First-principles data

* chlorine adatom on iodine-precovered iridium (111) (5.8 × 10¹⁴ I atoms/cm²), 1.03 nm² cell: rev-vdW-DF2 nearest-neighbour Cl_ads–Ir_surf distance 2.36 Å
* InGaZnO4 (amorphous, low density, 5.53 g/cm³), O atom (bonded to 2 In, 1 Ga and 1 Zn at 1.87 to 2.50 Å), defect-free, quenched sample 6: r2SCAN with semicore states (remark: such values missed their lab check; a learned potential made the glass) nuclear quadrupole coupling constant C_Q of ¹⁷O -2.84 MHz
* bond scission of adsorbed CH3CH that gives CH3* and CH* on the Si-terminated (111) surface of NiSi2: harmonic transition-state theory on optB88-vdW//rev-vdW-DF2 (remark: the same calculation in rev-vdW-DF2 missed its lab check on barriers) log10 k_fwd (s⁻¹) at 200 °C -7.9, log10 k_fwd (s⁻¹) at 300 °C -4.2, log10 k_fwd (s⁻¹) at 400 °C -1.5, log10 of the reverse rate constant in s⁻¹ at 300 °C, per site at unit coverages -6.1
* the gas-phase dissociative electron attachment e⁻ + LuBr2 → LuBr⁻ + Br: r2SCAN-D4//ωB97X-D3(BJ) (remark: not checked against measurements) thermochemical threshold at 0 K 3.63 eV
* the gas-phase reaction ZnH(SH) → Zn + H2S: CCSD(T)//PBE0-D3(BJ) (remark: not checked against measurements) 298 K reaction enthalpy 76.7 kJ mol⁻¹
* antipolar orthorhombic (Pbca) HfO2 with Gd on 12.5% of the cation sites, Ge on 6.25% of the cation sites and compensating vacancies on 3.12% of the O sites, stress-free, one quasi-random Hf26Gd4Ge2O62 cell: r2SCAN+rVV10 (remark: a more distorted form of the stress-free antipolar phase is lower) effective coordination number of oxygen 3.1, mean bond length around O 2.105 Å
* a 5-atom Mn cluster on α-cristobalite SiO2(101) with 4.9 single silanols per nm², unreacted with the surface: r2SCAN+rVV10 (remark: this method missed its lab check; rests on an intact structure that is metastable against reacting with the surface; the program warned about an electronic state; its magnetic state differs between methods; the flat form isn't level) energy of the heaped or upright form less the flat-lying form -1.23 eV
* C54 Si2Ti (Fddd), Au_{Ti}: r2SCAN meta-GGA (remark: not checked against measurements) Ω_rel 3.9 Å³, formation energy sensitivity to equibiaxial tensile strain in the (001) plane, ∂E_form/∂ε -66 meV/%, dE_f/dε (uniaxial stress ∥ [100], tensile ε > 0) 5 meV/%
* cubic C (Fd-3m), Cu_{C}, charge -1, 2 unpaired electrons, no free-carrier scattering: PBEsol (partly with r2SCAN force constants) + T-matrix and Boltzmann transport (remark: the same calculation in r2SCAN missed its lab check on dopants that give free carriers; leaves out scattering by the defect's spin or reorientation; rough, as its spin state depends on the k-points) 300 K lattice thermal conductivity at a defect density of 1E17 cm-3 2270 W/mK, phonon heat conductivity for 1 × 10¹⁸ defects per cubic centimetre at 300 K 2030 W/mK, κph (T = 300 K, n_def = 1 × 10¹⁹ cm⁻³) 1260 W/mK, κph (T = 300 K, N_def = 1 × 10²⁰ cm⁻³) 407 W/mK
* TS2 structure for aqueous-phase Si–N scission of Si(CH3)3-NHSiH3 (a molecular model of SiCN) by the HF2⁻ anion, 3 further explicit waters, etchant at 1 mol/L, associative path; at this point: Si-N breaks: B3LYP-D4/C-PCM internuclear distance of the scissile Si–N bond to the leaving group 2.461 Å, imag. freq. (abs. value) 80 1/cm
* wurtzite GaN with Mg on 16.7% of the cation sites and Si on 16.7% of the cation sites, stress-free, one quasi-random Ga32Mg8Si8N48 cell: r2SCAN+rVV10 mean basal-plane Born effective charge of Ga (⊥ c) 2.63 e, average Born effective charge of Ga, ∥ c 2.76 e, mean basal-plane Born effective charge of Mg (⊥ c) 1.87 e, average Born effective charge of Mg, ∥ c 2.00 e, mean basal-plane Born effective charge of Si (⊥ c) 3.15 e, average Born effective charge of Si, ∥ c 3.23 e
* H/Si(001)-(2×1) (fully covered apart from the reacting sites), band of the rock of AsH2 bonded to Ge (one mode per cell) at the reacting site after the step AsH3(g) → AsH2* + H* (at the two atoms of one dimer (bare Ge and bare Ge)), 2.4 nm² cell: r2SCAN+rVV10 (remark: the product may have lower forms) wave number (harmonic) 621 1/cm, harmonic frequency with H replaced by D 444 1/cm